crystal & space group & theory & formation energy [eV/atom] \\
\hline
PrNdN2 & R-3m & r²SCAN+rVV10 & -1.6 \\
Co3Sc2F15 & C2/m & DFT-PBEsol & -2.6 \\
CsAgF4 & I4/mcm & r²SCAN+rVV10 & -1.9 \\
Al5C3N & R-3m & DFT-r2SCAN & -0.5 \\
Cs2TlInCl6 & Fm-3m & r²SCAN+rVV10 & -1.8 \\
Cs3Rb3Ta2Te10 & P-62m & r²SCAN+rVV10 & -0.9 \\
LaZnPO & R-3m & DFT-PBE & -1.9 \\
TaSiI3Cl5 & Pm & r²SCAN+rVV10 & -1.1 \\
CsAsS2 & Cc & DFT-r2SCAN & -0.8 \\
Ruddlesden–Popper Sr2FeO3F & - & DFT-r2SCAN & -2.9 \\
MoReAl2 & P4mm & DFT-PBE & -0.3 \\
AgMnO2 & C2/m & DFT-r2SCAN & -1.4 \\